formula & space group & functional & result \\
\hline
(121) orthorhombic MgSc₄(SH)₂S₆ surface & Imm2 & r2SCAN & surface energy γ 0.62 J m-2 \\
LiCuTe & F-43m & r2SCAN+rVV10 & cell volume per atom 18.6 Å^3/atom \\
ScCo2As & Fm-3m & r2SCAN & E_form -0.40 eV atom⁻¹ \\
orthorhombic Ga₂Al₇ & Immm & r2SCAN & density ρ 3.75 g/cm3; signed distance to the hull of all other phases (positive above) 45 meV per atom; atomisation energy per atom 3.38 eV atom⁻¹; DOS at EF 0.39 per eV per atom \\